DFT results

At the HSE06 level, Sc<sub>4</sub>MgPbK<sub>6</sub>S<sub>12</sub> (No. 10) shows a calculated energy gap of 1.31 eV.

According to r²SCAN+U, V<sub>3</sub>Ca<sub>4</sub>O<sub>7</sub> (No. 166) has a calculated energy gap of 2.06 eV.

At the HSE06 level, CoYO<sub>3</sub> (No. 62) shows a calculated energy gap of 3.20 eV.

At the r²SCAN+rVV10 level, TiSe<sub>2</sub>S (No. 11) shows a calculated energy gap of 0.32 eV.

According to HSE06, Nb<sub>4</sub>Zr<sub>3</sub>N<sub>8</sub> (No. 8) has a calculated energy gap of 0.33 eV.

According to HSE06, CuCr2S3Br (R-3m) has a calculated energy gap of 1.16 eV.

According to HSE06, Co<sub>2</sub>TeO<sub>6</sub> (No. 162) has a calculated energy gap of 4.03 eV.

At the r2SCAN level, RuBa<sub>3</sub>O<sub>5</sub> (No. 12) shows a calculated energy gap of 0.00 eV.

According to r2SCAN, Ga<sub>2</sub>Mg<sub>3</sub>O<sub>4</sub> (No. 1) has a calculated energy gap of 0.23 eV.

According to r2SCAN, Mo<sub>3</sub>BN<sub>5</sub> (No. 2) has a calculated energy gap of 0.00 eV.

At the r2SCAN level, AlHfBO5 (C2/c) shows a calculated energy gap of 4.58 eV.

At the r²SCAN+U level, FeMgCuO<sub>3</sub> (No. 10) shows a calculated energy gap of 0.87 eV.

According to r2SCAN, RuCoS<sub>4</sub> (No. 14) has a calculated energy gap of 0.00 eV.

At the r2SCAN level, WAlO<sub>4</sub> (No. 12) shows a calculated energy gap of 1.41 eV.

At the HSE06 level, As<sub>7</sub>TeO<sub>20</sub> (No. 5) shows a calculated energy gap of 1.28 eV.

At the HSE06+D3 level, ZrC<sub>2</sub>O<sub>5</sub> (No. 2) shows a calculated energy gap of 0.00 eV.